Within RPBE//rev-vdW-DF2, the elementary step CH3CHCH2N(CH3)CH3* + * → CH3CHCHN(CH3)CH3* + H* on θ-CuAl2(001) with Al termination (remark: not checked against measurements) is found to have a surface reaction energy ΔE, each adsorbate in its own cell of 0.57 eV.

Within DFT-r2SCAN, an O atom (neighbours Ga at 1.87 Å (which has 5 O), In at 2.06 Å (5 O), In at 2.22 Å (5 O); 2.8 Å from the defect) at an O vacancy holding two H (charge 0; as two H on metals; the missing O was bonded to 1 In and 2 Ga; nearest metals Ga at 1.6 Å, In at 2.2 Å, Ga at 2.5 Å, Zn at 2.9 Å and Ga at 3.6 Å) in low-density amorphous InGaZnO4 (5.53 g/cm³) (remark: not checked against measurements; a learned potential made the glass; with the core hole its sign may differ) is found to have an initial-state contribution to the O 1s binding energy shift from the average over O atoms in the defect-free film of -0.52 eV and an initial-state ΔBE(O 1s) vs. the same atom without the defect of -0.87 eV.

An ordered monolayer of the thiol C2H6S (R-SH → RS* + ½ H2, R = ethyl) on clean Co(0001) was studied in rev-vdW-DF2 (remark: this kind of calculation missed its lab check), where its surface density that minimises the energy per adsorbed molecule (3.81, 4.76 and 5.44 compared) equals 3.81 molecules/nm².

The reaction Mo(CO)4* → Mo(CO)4(g) at the added Mo atom (originally bonded to 4 Mo) on adatom-bearing Mo(110) (1.75 nm² surface cell) was studied in r2SCAN+rVV10 (remark: not checked against measurements; a state may be metastable), where its desorption energy of the etching product equals 6.62 eV.

Within vdW-DF2, 1,2,4-triazole adsorbed on bare W(110) (coverage 0.88 per nm², intact) (remark: the same calculation in r2SCAN+rVV10 missed its lab check) is found to have an E_ads (negative for stable adsorption) of -1.05 eV.

An O atom (bonded to 3 In and 1 Zn; 3.63 Å from the defect) at an O vacancy (charge 0; the missing O was bonded to 4 In; nearest metals In at 1.7 Å, In at 2.2 Å, In at 2.3 Å, In at 2.6 Å and Zn at 3.1 Å) in amorphous In-Zn mixed oxide with a molar In-to-Zn ratio of 1:1 was studied in LAK on r2SCAN geometries (remark: such values missed their lab check; a learned potential made the glass; includes a lasting rearrangement of the glass), where its C_Q(¹⁷O) equals 2.19 MHz.

Ru(acac)3 adsorbed on Ru(0001) precovered with 5.7 NH per nm² (1.59 nm² cell, acac: acetylacetonate) was studied in RPBE//rev-vdW-DF2 (remark: the same calculation in rev-vdW-DF2 missed its lab check on clean surfaces), where its adsorption energy (negative values indicate binding) equals 2.17 eV and its ΔΔE_ads vs. clean surface (positive = weaker binding) equals 1.12 eV.

Within one-shot HSE06 on r2SCAN+rVV10 orbitals and geometries, a free-standing (-111) film of 6 cation layers cut from monoclinic (P21/c) ZrO2 (bare, doped with 2 Y for Zr and 1 O vacancy per 44 Å² cell, dopants in the outermost cation layer) (remark: the same calculation in r2SCAN+rVV10 missed its lab check) is found to have an E_seg(Y) relative to the slab's central layers (negative means segregation is preferred) of -0.986 eV per Y.

Within PBEsol (partly with r2SCAN force constants) + T-matrix and Boltzmann transport, a bismuth substitutional on aluminum in wurtzite aluminum nitride (neutral, 1e20 defects/cm³) (remark: the same calculation in r2SCAN missed its lab check) is found to have an average phonon-defect scattering rate at 2 THz due to force-constant changes only of 2.6 ns⁻¹, an average phonon-defect scattering rate at 3 THz due to force-constant changes only of 28 ns⁻¹, an average phonon-defect scattering rate at 4 THz due to force-constant changes only of 350 ns⁻¹, an average phonon-defect scattering rate at 6 THz due to force-constant changes only of 120 ns⁻¹, an average phonon-defect scattering rate at 8 THz due to force-constant changes only of 110 ns⁻¹ and an average phonon-defect scattering rate at 12 THz due to force-constant changes only of 46 ns⁻¹.

An ordered monolayer of the phosphonic acid C4H11O3P (R-PO(OH)2 → RPO3* + H2, R = butyl) on unmodified TiN (100) surface was studied in BEEF-vdW on rev-vdW-DF2 geometries (remark: not checked against measurements; a small difference, which magnifies errors), where its ΔE per added molecule (3.20 → 3.74 molecules/nm², ΔE < 0 favorable) equals 0.4 eV and its ΔE per added molecule (3.74 → 4.48 molecules/nm², ΔE < 0 favorable) equals -1.9 eV.

Within r2SCAN + T-matrix and Boltzmann transport, Ga incorporated on the Si sublattice (Ga_Si) in beta-silicon nitride (q = -1, defect density 1×10²⁰ cm⁻³, without phonon-carrier scattering) (remark: this method missed its lab check on dopants that give free carriers; this method makes the pure crystal's conductivity far too high) is found to have a mean phonon-defect scattering rate τ⁻¹ at 2 THz from the mass perturbation V_M alone of 0.32 ns⁻¹, a mean phonon-defect scattering rate τ⁻¹ at 3 THz from the mass perturbation V_M alone of 2.5 ns⁻¹, a mean phonon-defect scattering rate τ⁻¹ at 4 THz from the mass perturbation V_M alone of 7.7 ns⁻¹, a mean phonon-defect scattering rate τ⁻¹ at 6 THz from the mass perturbation V_M alone of 75 ns⁻¹, a mean phonon-defect scattering rate τ⁻¹ at 8 THz from the mass perturbation V_M alone of 72 ns⁻¹ and a mean phonon-defect scattering rate τ⁻¹ at 12 THz from the mass perturbation V_M alone of 48 ns⁻¹.

A defect pair of C incorporated on the Si sublattice and C incorporated on the O sublattice (C_Si–C_O) in low quartz (silica) (charge 0, C1 symmetry, local vibrational mode: the 3rd highest of 3, in a phonon gap) was studied in RPBE at r2SCAN's lattice (remark: its lab check passed, but had no case like this), where its mode frequency (harmonic) equals 899 cm⁻¹.